DFT results

Task: estimate the r2SCAN result for CoFeMoPb (F-43m).
Answer: lowest optical phonon frequency at Γ (imaginary shown as negative) 112.0 cm⁻¹

Q: What does r2SCAN give for BCu2GaS4 (I-4) (uniaxial [100] strain of +1.5%)?
A: The lowest optical phonon frequency at Γ (imaginary shown as negative) is 86.29 cm⁻¹.

Task: estimate the PET-OMat-S (machine-learned potential) result for Se3Ta2 (P2_1/m) (-3% equibiaxial strain in (010), other strain components zero).
Answer: lowest optical phonon frequency at Γ (imaginary shown as negative) 68.25 cm⁻¹

Q: What does HSE06 give for As2HfPdSr (I-4m2)?
A: The lowest optical phonon frequency at Γ (imaginary shown as negative) is 63.11 cm⁻¹.

Q: What does PET-OMat-S (machine-learned potential) give for LaPt5P (P4/mmm)?
A: The lowest optical phonon frequency at Γ (imaginary shown as negative) is 53.95 cm⁻¹.

Task: estimate the r2SCAN result for Zr2Pt2GeSn (R3m) (on the lattice of Ti2Pt2GeSn).
Answer: lowest optical phonon frequency at Γ (imaginary shown as negative) 89.81 cm⁻¹, orientationally averaged electronic relative permittivity ε_r,∞ 14.85 and polarization-averaged long-wavelength refractive index 3.853

Q: What does MACE-MPA-0 (machine-learned potential) give for AlNSc2Zr (P4/mmm)?
A: The lowest optical phonon frequency at Γ (imaginary shown as negative) is 137.1 cm⁻¹.

Task: estimate the r2SCAN+rVV10 result for SSe3SnW (P3m1).
Answer: lowest optical phonon frequency at Γ (imaginary shown as negative) -43.45 cm⁻¹

Task: estimate the r2SCAN result for bismuth oxyselenide (I4/mmm) (ε_biax = +1.5% in the (110) plane).
Answer: lowest optical phonon frequency at Γ (imaginary shown as negative) -34.86 cm⁻¹

Task: estimate the PET-OMAD-S (machine-learned potential) result for Nb2Ta2Zr (C2/m).
Answer: lowest optical phonon frequency at Γ (imaginary shown as negative) 76.56 cm⁻¹

Task: estimate the r2SCAN result for ilmenite-type nickel titanate (+4.5% strain along [1-100], no Poisson relaxation) (remark: not the ground state).
Answer: lowest optical phonon frequency at Γ (imaginary shown as negative) 177.2 cm⁻¹

Q: What does PET-OMAD-S+D3(BJ) (machine-learned potential) give for silicon monotelluride (Cmc2_1) (ε_biax = -3% in the (010) plane) (remark: doubtful: it relaxed to a cell whose proportions differ from the given one's by over 8%)?
A: The lowest optical phonon frequency at Γ (imaginary shown as negative) is 47.42 cm⁻¹.

Task: estimate the PBEsol result for Al2CuV (P4/mmm).
Answer: lowest optical phonon frequency at Γ (imaginary shown as negative) 184.2 cm⁻¹, ρ_ph(300 K) in the ab plane 9.825 μΩ·cm, c-axis ρ_e-ph at 300 K 8.232 μΩ·cm, EPC constant λ 0.122 and electron mean free path λ (300 K) 18.91 nm

Task: estimate the PBEsol result for strontium hexafluorogermanate (Fm-3m) (+2.4% equibiaxial strain in (111), other strain components zero).
Answer: lowest optical phonon frequency at Γ (imaginary shown as negative) 49.49 cm⁻¹, orientationally averaged electronic relative permittivity ε_r,∞ 1.851, polarization-averaged long-wavelength refractive index 1.361 and optical birefringence (extraordinary minus ordinary) -0.004

Q: What does PET-OMAD-S (machine-learned potential) give for MoNb4 (I4/m) (+1% equibiaxial strain in (001), other strain components zero)?
A: The lowest optical phonon frequency at Γ (imaginary shown as negative) is 133.8 cm⁻¹.

Task: estimate the PBEsol result for antimony selenide (P2_1/m).
Answer: lowest optical phonon frequency at Γ (imaginary shown as negative) 39.01 cm⁻¹